Calculated properties

r2SCAN gives LaYTi2O4N2 in Pc a magnetization M of 0.0 Bohr magnetons per atom.
r2SCAN gives Sc4TiN4 in I4/m an E_f of -1.9 eV atom⁻¹.